MgNiO2 (space group C2/m) by DFT-PBE (remark: doubtful) -> total magnetic moment per atom 0.2 μB per atom
ZrVN2 (space group P4/mmm), +2.25% uniaxial strain along [110] by DFT-PBEsol -> total magnetic moment per atom 0.2 μB per atom
TlV2CrF11 (space group C2/m) by PBE+U -> total magnetic moment per atom 0.1 μB per atom
KMgNiO6I (space group P312), +2.4% biaxial strain in the (0001) plane by DFT-r2SCAN -> total magnetic moment per atom 0.2 μB per atom
Cr4AlS8 (space group F-43m), on the lattice of Mo4AlS8 by WC -> total magnetic moment per atom 0.7 μB per atom
CoNiCu (space group I4mm), -1% uniaxial strain along [110] by DFT-PBEsol -> total magnetic moment per atom 0.7 μB per atom
Mn3NiP (space group P4/mmm) by DFT-PBE (remark: not the ground state) -> total magnetic moment per atom 1.9 μB per atom
Ru3Cu2 (space group P-3m1) by DFT-PBE -> total magnetic moment per atom 0.2 μB per atom
Sr2CaRu3O9 (space group Cmmm) by DFT-PBEsol -> total magnetic moment per atom 0.3 μB per atom
TiNbO4 (space group P-421m) by DFT-PBE -> total magnetic moment per atom 0.1 μB per atom
KCrS2 (space group R-3m) by PW91+U -> total magnetic moment per atom 0.8 μB per atom
Ga2MnSi (space group Fm-3m) by DFT-PBE (remark: not the ground state) -> total magnetic moment per atom 0.9 μB per atom
CrO (space group P42/mmc), +1.6% biaxial strain in the (001) plane by PBEsol0 -> total magnetic moment per atom 0.0 μB per atom
HfCrCN (space group R3m) by DFT-PBE -> total magnetic moment per atom 0.6 μB per atom
Zr2VRu3Si3 (space group Amm2), +4.5% uniaxial strain along [001], other dimensions held by DFT-PBEsol -> total magnetic moment per atom 0.1 μB per atom
Gd2Au2GaP (space group P-6m2) by DFT-PBEsol -> total magnetic moment per atom 2.4 μB per atom